Simulation summary

MS0 gives neutral antisite Pd on the Au sublattice (PdAu) in Pd₄Au in Immm (Pd-rich limit, 35-atom supercell) (remark: doubtful: it includes the strain energy of another functional's geometry) a formation energy of 0.1 eV.
hybrid DFT (HSE06) predicts that neutral interstitial H (Hᵢ) in RbMgIrCl₆ in P312 (27-atom supercell, referenced to the pure elements) (remark: doubtful: it includes the strain energy of another functional's geometry) has a formation energy of 1.4 eV.
hybrid DFT (HSE06) predicts that a neutral Sn monovacancy (VSn) in PtCuZn₃Sn₂ in P6₃/mmc (42-atom supercell, referenced to the pure elements) (remark: doubtful: it includes the strain energy of another functional's geometry) has a formation energy of 1.1 eV.
hybrid DFT (HSE06) gives a neutral In-on-Au antisite (site 2 of 6) in Au12AgIn3 in Amm2 (32-atom cell, from the pure elements) (remark: doubtful: it includes the strain energy of another functional's geometry) a formation energy of -0.1 eV.